Calculated properties

We ran r2SCAN+rVV10 on trigonal CdZnSnSb2Te (space group P3m1) and found that its atomic volume is 32.5 Å³/atom.
We ran r²SCAN on Cu2Zn (space group Fm-3m) and found that its atomic volume is 12.1 Å³/atom.
We ran r²SCAN on CaAl2F8 (space group P21/m) and found that its atomic volume is 11.2 Å³/atom.
We ran r²SCAN on monoclinic AuSn5Ge (space group Cm) and found that its atomic volume is 26.9 Å³/atom.
We ran r²SCAN on LaFeGa6 (space group P4/mmm) and found that its atomic volume is 18.5 Å³/atom.
We ran r²SCAN on monoclinic NbRuS4 (space group C2/m) and found that its atomic volume is 20.0 Å³/atom.
We ran r²SCAN on MnRu3Si4 (space group P21) and found that its atomic volume is 12.9 Å³/atom.
When monoclinic NaAgCuAuS2 (space group P2/c) is calculated with HSE, the atomic volume is 20.3 Å³/atom.